Calculated properties

Mg2CdZnO4 in Imm2 was studied in PBE+D3 (remark: doubtful: it includes the strain energy of another functional's geometry), where its ΔE relative to the P4mm ordered structure (29% unlike pairs) equals -6.459 meV per atom.